First-principles data

We ran r²SCAN on melt-quenched amorphous Fe52Co34B14 (at.%) (remark: a learned potential made the glass) and found that its density is 7.850 g/cm³, its mean coordination is 12.41, its mean bond length is 2.486 Å and its formation energy is 0.028 eV/atom.